Calculated properties

| formula | space group | method | result |
|---|---|---|---|
| Al4TeS5 | Imm2 | HSE06 | average distance from Te to its 2 nearest neighbors 2.551 angstrom |
| PdSnTe4 (palladium tin telluride) | P21/c | PBEsol | average distance from Te to its 2 nearest neighbors 2.761 angstrom |
| Ga4Te5Se | P1 | HSE06 | average distance from Te to its 2 nearest neighbors 2.643 angstrom |
| Pd2Cs4Te3Se | Pm | HSE06 | average distance from Te to its 2 nearest neighbors 2.646 angstrom; average distance from Se to its 2 nearest neighbors 2.549 angstrom |
| Ge4TeS3Se4 | P1 | rev-vdW-DF2 | average distance from Te to its 2 nearest neighbors 2.575 angstrom |
| SnGeTe3S | P1 | PBEsol | average distance from Te to its 2 nearest neighbors 2.730 angstrom |